Within PBEsol, intermetallic MgNi₂Al (space group No. 123) (remark: without LO-TO splitting) is found to have a highest-frequency Γ mode without LO–TO splitting of 326 cm^-1.